{"compound": "α-PdCl2, (110) surface", "system": "reaction Pd* + Cl* + Hhfac(g) → Pd(hfac)* + HCl(g) at a top Pd atom (originally bonded to 4 Cl), 1.55 nm² cell", "method": "RPBE//r²SCAN+rVV10", "remark": "not checked against measurements", "reaction energy of the ligand's uptake [eV]": 1.05}
{"compound": "Al2O3 on the As-terminated In0.5Ga0.5As(001) surface", "system": "Al atom (bonded to 1 F at 1.77 Å, 4 O at 1.94 to 2.29 Å and 1 As at 2.58 Å; bonded to the added F; 1.3 Å into the amorphous Al2O3 from the interface) at an As dangling bond (backed by one Al, one Ga and one In) with added F (charge -2; 0.1 Å into the In0.5Ga0.5As from the interface) in a stack", "method": "HSE06 ΔSCF", "remark": "atoms' shifts narrowly missed their lab check; one small model of the interface; the alloy is an ordered stand-in; the passivant doesn't stay bonded at the defect; the defect has rebonded away from its first site; the frozen core made Al's shifts 12% off in test molecules", "core-level Al 2p binding-energy shift (relative to the same atom without the defect) [eV]": -0.70}
{"compound": "anatase titania", "system": "Zn_Ti, net spin 1 μB at charge -1 and 0 μB at charge -2", "method": "hybrid DFT (HSE06)", "remark": "one charge is never the lowest (negative U); from an extrapolated curve; such values missed their lab check", "relaxation energy (charge -1, from the geometry of charge -2) [eV]": 1.30, "Huang Rhys factor (charge -1, from the geometry of charge -2)": 31}
{"compound": "antiferrodistortive STO", "system": "Ag_Ti, charge -2, spin 1/2, about Ci symmetry, nucleus: Ti with 6 O at 1.84 to 2.01 Å, 3.89 Å from the atom with the most spin, mean of 2 alike", "method": "DD-PBE0 on HSE06 geometries", "remark": "hardly checked against measurements for such a metal; some of the distortion may be the host's own", "isotropic ⁴⁷Ti hyperfine coupling a [MHz]": -9.71, "axial ⁴⁷Ti hyperfine coupling b (A∥ = a + 2b) [MHz]": -1.68}
{"compound": "SiC (4H polytype, (000-1) surface, each top C singly H-terminated)", "system": "etch step (*Si)3CH + NF2(g) → (*Si)3C• + NHF2(g) (NF2• taking H), 0.98 nm² cell", "method": "transition-state theory on HSE06-D3(BJ)//r²SCAN+rVV10 with a ωB97M-V cluster correction", "remark": "r2SCAN+rVV10 missed its lab check on barriers; on the hexagonally stacked one of this polytype's two terraces; semilocal DFT tends to lower or remove radicals' barriers; the products lie above the transition state", "log10 of the rate of crossing the barrier in s⁻¹ (from the gas at 1 Torr, per free site, 25 °C)": -12.1, "log10 of the rate of crossing the barrier in s⁻¹ (from the gas at 1 Torr, per free site, 250 °C)": -5.8, "log10 of the rate of crossing the barrier in s⁻¹ (from the gas at 1 Torr, per free site, 600 °C)": -2.2}
{"compound": "V_O near the a-HfO2/a-Al2O3 interface", "system": "1.9 Å into the amorphous Al2O3 from interface 1, at a site bonded to 3 Al", "method": "DFT (r2SCAN)", "remark": "one site in one model; shallow levels aren't counted; a lower structure may be missing", "stable charge with the Fermi level at the VBM of amorphous HfO2 [e]": 2, "stable charge with the Fermi level at the CBM of amorphous HfO2 [e]": 0.00}
{"compound": "wurtzite InN", "space_group": "P63mc", "system": "W on In's site, charge +3, no free-carrier scattering, 1e20 defects/cm³, averaged over directions", "method": "PBEsol (partly with r²SCAN force constants) + T-matrix and Boltzmann transport", "remark": "the same calculation in r2SCAN missed its lab check on dopants that give free carriers; the defect's scattering is probably a little low; from a small supercell, whose images affect the defect strongly; the host's gap nearly or wholly closes in this functional", "lattice thermal conductivity at 200 K [W/(m K)]": 69.4, "lattice thermal conductivity at 400 K [W/(m K)]": 38.3, "lattice thermal conductivity at 600 K [W/(m K)]": 27.1}
{"compound": "Ga–P bond cleavage in Ga(OH)2(H2O)-PH2 (a cluster model of GaP) by H3PO4 in aqueous solution", "system": "6 further explicit waters, etchant at 1 mol/L, a path on which the metal first binds the new group", "method": "LC-ωPBE-D3(BJ)/SMD//B3LYP-D4", "remark": "this method missed its lab check; includes the metal's uptake of water; the metal may hold too few waters", "Gibbs energy of the reactant complex relative to the separated reactants (25 °C) [kJ/mol]": -22.3, "Gibbs energy of the first transition state relative to the separated reactants (Ga-O forms, 25 °C) [kJ/mol]": 6.1, "Gibbs energy of the first intermediate relative to the separated reactants (with the bond whole and a new group other than water on the metal, 25 °C) [kJ/mol]": -33.2, "Gibbs energy of the second transition state relative to the separated reactants (H transfer, 25 °C) [kJ/mol]": 18.7, "Gibbs energy of the second intermediate relative to the separated reactants (with the bond whole and a new group other than water on the metal, 25 °C) [kJ/mol]": -25.4, "Gibbs energy of the product complex relative to the separated reactants (25 °C) [kJ/mol]": -38.5}
{"compound": "O2 adsorbed on Rh(211) precovered with 2.8 CH2CHCH2 per nm²", "system": "1.07 nm² cell", "method": "RPBE//rev-vdW-DF2", "remark": "the same calculation in rev-vdW-DF2 missed its lab check on clean surfaces; an adsorbed state may be short-lived; it may split as it lands", "change in adsorption energy from the clean surface (positive if weaker) [eV]": 0.61}
{"compound": "the transition state in the aqueous cleavage of the In-N bond of In(OH)2(H2O)-NHIn(OH)2(H2O) (a cluster model of InN) by water", "system": "3 further explicit waters, in pure water, hydrolysis; at this point: In-N breaks and H transfer", "method": "B3LYP-D4/C-PCM", "In-N distance (bond to the leaving group) [Å]": 2.919, "magnitude of the imaginary frequency [cm-1]": 140}
{"compound": "Zr diffusion in bulk Ir", "method": "DFT (PBEsol)", "remark": "the same calculation in r2SCAN missed its lab check", "migration barrier of the pair of substitutional Zr and a vacancy on Ir sites [eV]": 2.72}
{"compound": "rutile stannic oxide", "system": "Co_Sn, in its lowest form at each charge", "method": "DFT (r2SCAN)", "remark": "the spin is unsure; the supercell may bias an open shell's anisotropy; not checked against measurements", "lowest principal value of the elastic dipole (positive if it expands the crystal) (charge +1, Fermi level at the valence band top) [eV]": -15.6, "middle principal value of the elastic dipole (positive if it expands the crystal) (charge +1, Fermi level at the valence band top) [eV]": -14.5, "highest principal value of the elastic dipole (positive if it expands the crystal) (charge +1, Fermi level at the valence band top) [eV]": -10.5}